Calculated properties

We ran r2SCAN+rVV10 on barium cyanamide in C2/m and found that its magnetic moment per atom is 0.00 μB/atom. We ran r2SCAN meta-GGA on lead(II) formate in P2$_1$/c and found that its computed band gap is 4.03 eV.